Calculated properties

CoFe3Ni2 (space group C2/m) / DFT (PBEsol) / density of states within about 0.2 eV of the Fermi level: 1.021 states/eV per atom / spin polarisation near the Fermi level: -28.69 % / shear modulus (Hill average): 86.05 GPa / Young's modulus (Hill average): 224.6 GPa / largest spin moment on one atom: 2.545 μB / Poisson's ratio (Hill average): 0.305
AgBiCa (space group P-6m2), fixed CaAgSb cell / DFT-LDA / density of states within about 0.2 eV of the Fermi level: 0.301 states/eV per atom
GePtSiTi (space group P4mm) / rSCAN / density of states within about 0.2 eV of the Fermi level: 0.689 states/eV per atom / mean Fermi velocity: 4.105 10⁵ m/s
Al4FeIr2 (space group I4/mmm), fixed FeCo2Al4 cell / r2SCAN meta-GGA / density of states within about 0.2 eV of the Fermi level: 0.213 states/eV per atom / shear modulus (Hill average): 148.0 GPa / Young's modulus (Hill average): 378.0 GPa / elastic constant C11: 441.7 GPa / elastic constant C12: 193.4 GPa / elastic constant C13: 200.9 GPa